{"compound": "rhombohedral CdZn4S4Se", "space_group": "R3m", "method": "LDA", "formation energy [eV per atom]": -0.8}
{"compound": "monoclinic GaAlO3", "space_group": "Cm", "method": "PBEsol", "remark": "doubtful: it relaxed to a cell whose proportions differ from the given one's by over 8%", "formation energy [eV per atom]": -2.5}
{"compound": "monoclinic Hf2TiSe5S", "space_group": "Cm", "method": "r2SCAN", "remark": "doubtful: it includes the strain energy of another functional's geometry", "formation energy [eV per atom]": -1.5}
{"compound": "trigonal Ti2Re", "space_group": "P-3m1", "method": "PBEsol", "formation energy [eV per atom]": -0.3}
{"compound": "hexagonal Rh4CuAl5", "space_group": "P-6m2", "method": "r2SCAN", "formation energy [eV per atom]": -0.7}
{"compound": "Cd3Al3Sb3SO2", "space_group": "Cm", "method": "MACE-MPA-0 (machine-learned potential)", "formation energy [eV per atom]": -0.7}
{"compound": "rhombohedral In5Ga2Sb3As4", "space_group": "R3m", "method": "r2SCAN", "formation energy [eV per atom]": -0.3}
{"compound": "tetragonal FePt4Ni4", "space_group": "I4/mmm", "method": "HSE06", "remark": "doubtful", "formation energy [eV per atom]": -0.4}